DFT results

post-reaction complex of the abstraction NbF5 + H → NbF4 + HF in the gas phase, doublet
functional: r2SCAN-D4//ωB97X-D3(BJ)
remark: not checked against measurements
relative enthalpy at 298 K (vs. separated reactants): -50.3 kJ mol⁻¹

reactant complex of the gas-phase reaction Ru(dmbd)(CO)2 + SiH3NHSiH3 → RuH(N(SiH3)2)(dmbd)(CO)2, singlet; second reactant: a molecular model of an imide bridge; surface modeled: silicon nitride; dmbd: 2,3-dimethylbutadiene
functional: r2SCAN-D4//ωB97X-D3(BJ)
remark: not checked against measurements
relative enthalpy at 298 K (vs. separated reactants): -111.7 kJ mol⁻¹

product adduct in the gas-phase ligand-exchange reaction of Si(OCH3)4 with Al(CH3)3 to give Si(CH3)(OCH3)3 and Al(CH3O)(CH3)2, singlet
functional: r2SCAN-D4//ωB97X-D3(BJ)
remark: not checked against measurements
relative enthalpy at 298 K (vs. separated reactants): -122.5 kJ mol⁻¹

reactant complex of the gas-phase reaction Ru(cymene) + Si(NH2)4 → RuH(NHSi(NH2)3)(cymene), triplet; second reactant: a molecular model of an amino group; surface modeled: silicon nitride; cymene: p-cymene
functional: PW6B95-D3(BJ)//ωB97X-D3(BJ) (ωB97X-V for some structures)
remark: not checked against measurements
relative enthalpy at 298 K (vs. separated reactants): -107.8 kJ mol⁻¹

product complex for WF6 + HOSiH2OSiH2OH → W(OSiH2OSiH2OH)F5 + HF in the gas phase, singlet; second reactant: a molecular model of a pair of neighbouring silanols; surface modeled: silica
functional: ωB97M-V//ωB97X-D3(BJ)
remark: not checked against measurements
relative enthalpy at 298 K (vs. separated reactants): -51.4 kJ mol⁻¹

the product complex of the gas-phase ligand exchange Ta(CH3)3Cl2 + Al(CH3)3 → Ta(CH3)4Cl + Al(CH3)2Cl, singlet
functional: r2SCAN-D4//ωB97X-D3(BJ)
remark: not checked against measurements
relative enthalpy at 298 K (vs. separated reactants): -57.2 kJ mol⁻¹

the reactant complex of the gas-phase reaction Ru(tmm)(CO)2 + Si(OH)(CH3)(OSiH3)2 → RuH(OSi(CH3)(OSiH3)2)(tmm)(CO)2, singlet; second reactant: a molecular model of a silanol beside a methyl; surface modeled: a low-k organosilicate; tmm: trimethylenemethane
functional: r2SCAN-D4//ωB97X-D3(BJ)
remark: not checked against measurements
relative enthalpy at 298 K (vs. separated reactants): -126.8 kJ mol⁻¹

pre-reactive complex for gas-phase ligand exchange between AlCl3 and Si2H6 to form AlHCl2 and SiH3SiH2Cl, singlet
functional: ωB97M-V//ωB97X-D3(BJ)
remark: not checked against measurements
relative enthalpy at 298 K (vs. separated reactants): -31.3 kJ mol⁻¹